First-principles data

Within r²SCAN+rVV10, Sr$_{4}$GaP$_{4}$ (P4$_{2}$/nmc) is found to have an avg. Bader vol. (Sr) of 20.0 Å^3, an avg. Bader vol. (Ga) of 13.7 Å^3 and an avg. Bader vol. (P) of 37.4 Å^3.